DFT results

We ran ωB97M-V with measured sublimation enthalpies and rev-vdW-DF2's formation energy of the solid on the reaction 31 NiCp2(g) + 12 SiHCl3(g) + 167 H2(g) → Ni31Si12(s) + 155 C2H4(g) + 36 HCl(g) (remark: this method missed its lab check) and found that its reaction enthalpy at 298 K is -21.42 eV. We ran r²SCAN + transition-state theory on interstitial H in amorphous In-Ga-Zn oxide (In:Ga:Zn = 2:2:1) (168-atom sample no. 3) (remark: a learned potential made the glass; the activation energy is too high, to judge by measurements) and found that its activation energy of the defect's diffusivity (charge +1, 100 to 400 °C) is 1.21 eV and its log10 of the diffusivity's Arrhenius prefactor in cm²/s (charge +1, 100 to 400 °C) is -1.8. We ran G0W0 from r²SCAN + r²SCAN relaxation energies on a Crᵢ center in tetragonal perovskite BaTiO₃ (remark: the perfect host is probably unstable at 0 K; a lower state may be missing; less sure for a partly filled d or f shell; an unsure finite-size correction; a charge may not be stable; the host's gap is unsure; not converged with the cell's size; not checked against measurements) and found that its transition level above valence band (+6/+5) is 0.36 eV. We ran B3LYP-D4/C-PCM with no outer waters on the aqueous [MoO₃(C₂H₃O₂)(OH)]²⁻ ion (distorted trigonal bipyramidal, singlet, ligand bound by 1 carboxyl O; ligand, in any protonation state: acetate) and found that its bond length from Mo to the ligand's carboxyl O is 2.482 Å, its shortest bond length from Mo to oxo is 1.741 Å, its longest bond length from Mo to oxo is 1.746 Å and its bond length from Mo to hydroxide is 1.955 Å. We ran r²SCAN + Boltzmann transport with a constant relaxation time on C40 NbSi2 [P6222] (r2SCAN structure) (remark: this method missed its lab check on Hall coefficients for a constant mean free path; the mean Hall coefficient's sign depends on the scattering that is assumed) and found that its ordinary weak-field Hall coefficient at 295 K (negative if electron-like) (field along a) is -2.08 ×10⁻¹⁰ m³/C, its ordinary weak-field Hall coefficient at 295 K (negative if electron-like) (field along c) is 3.05 ×10⁻¹⁰ m³/C and its ordinary weak-field Hall coefficient at 295 K (negative if electron-like) (averaged over directions) is -0.372 ×10⁻¹⁰ m³/C. We ran RPBE//rev-vdW-DF2 on CH₂C(O)CHC(CH)O* dissociation to CH₂C(O)CHC(C)O* + H* at the (211) surface of rhodium and found that its activation barrier from the adsorbed reactant is 0.57 eV. We ran B2GP-PLYP-D3(BJ)//ωB97X-D3(BJ) on the gas-phase dissociative ionization e⁻ + Sn(O)Me → SnMe + O⁺ + 2 e⁻ (remark: not checked against measurements) and found that its thermochemical threshold energy at 0 K is 17.14 eV. When Ti(NH₃) adsorbed on the N/Ti termination of TiN(100) is calculated with rev-vdW-DF2, the net Bader charge on the adsorbate is 0.88 e, the work function change on adsorption (one adsorbate per 1.07 nm²) is -0.90 eV and the highest harmonic wavenumber of the adsorbate is 3410 cm-1. We ran harmonic transition-state theory on RPBE//rev-vdW-DF2 on the surface reaction AlH(CH₃)₂Br(ads) + ScBr₂(ads) → Al(CH₃)₂Br(ads) + ScHBr₂(ads) on Al/Sc-terminated Al₃Sc(111) (remark: the saddle is only one stage's, and another may be higher; the barrier may be too low, as DFT didn't follow the whole path; DFT didn't follow the whole path) and found that its log10 of the forward rate constant in s⁻¹ (200 °C, per site at unit coverages) is 11.3, its log10 of the forward rate constant in s⁻¹ (300 °C, per site at unit coverages) is 11.5, its log10 of the forward rate constant in s⁻¹ (400 °C, per site at unit coverages) is 11.7 and its log10 of the backward rate constant in s⁻¹ (300 °C, per site at unit coverages) is 10.6. When the reaction MoCp2H2 → C10H11Mo* + H* (by C-H scission; MoCp2H2 = bis(cyclopentadienyl)dihydridomolybdenum) on clean (110) surface of molybdenum (A = 1.12 nm² per cell) is calculated with r²SCAN+rVV10 (remark: not checked against measurements), the reaction energy (from the separated reactants to the adsorbed products) is -3.77 eV. When the gas-phase dissociative electron attachment e⁻ + Al(iPr)Cl2 → AlCl2 + iPr⁻ is calculated with ωB97M-V//ωB97X-D3(BJ) (remark: not checked against measurements), the thermochemical threshold energy at 0 K is 3.49 eV. When the (Mg_Si + V_N) complex in beta-Si₃N₄ (charge 0, spin 1/2, on the N site with 3 Si at a mean 1.73 Å, about Cs symmetry, nucleus: Si with 3 N at 1.69 Å, 3.42 Å from the atom with the most spin) is calculated with PBEsol on HSE06 geometries (remark: this charge is never the stable one; the isotropic part lacks core polarization), the isotropic ²⁹Si hyperfine coupling a is -139 MHz and the axial ²⁹Si hyperfine coupling b (A∥ = a + 2b) is -17.7 MHz. We ran r2SCAN on an O atom (bonded to 1 In, 1 Ga and 1 Zn; 3.59 Å from the defect) at interstitial H (charge +1; as a hydroxyl; nearest metals Ga at 2.3 Å, Zn at 2.5 Å, Zn at 2.6 Å, Ga at 2.6 Å and Zn at 2.8 Å) in amorphous InGaZnO₄ quenched at 270 K/ps (remark: not checked against measurements; a learned potential made the glass; includes a lasting rearrangement of the glass; without the cell's charged background, about 0.2 eV higher per unit of positive charge; with the core hole its sign may differ) and found that its initial-state O 1s binding-energy shift (relative to its element's mean in the defect-free film) is -0.10 eV and its initial-state O 1s binding-energy shift (relative to the same atom without the defect) is -0.04 eV. We ran rev-vdW-DF2 on the reaction CH* → C* + H* on Al/Rh-terminated RhAl(110) (remark: this method missed its lab check) and found that its activation barrier from the adsorbed reactant is 1.42 eV. When the reaction BuSH → SBu* + H* (by S-H scission, opening one of the surface's Si-O bonds; BuSH = butanethiol) on (101) face of α-cristobalite (SiO₂) bearing 4.9 NH₂ groups per square nanometer (1.63 nm² supercell, gas pressure 10 Pa) is calculated with transition-state theory on HSE06-D3(BJ)//r²SCAN+rVV10 (remark: r2SCAN+rVV10 missed its lab check on sticking probabilities; the product can fall back, so it assumes a further step that takes 1 s; the slab has a lower form; the surface is metastable, as it has a lower form; with estimated vibrations), the log10 of the net rate per site in s⁻¹, ignoring competing reactions (150 °C) is -28.8, the log10 of the net rate per site in s⁻¹, ignoring competing reactions (250 °C) is -26.2, the log10 of the net rate per site in s⁻¹, ignoring competing reactions (350 °C) is -24.5 and the log10 of the net rate per site in s⁻¹, ignoring competing reactions (450 °C) is -23.2. When gaseous SeCl(NCO) (name: chloro(isocyanato)selenium) is calculated with ωB97M-V without VV10//ωB97X-D3(BJ), the dipole moment is 1.85 D.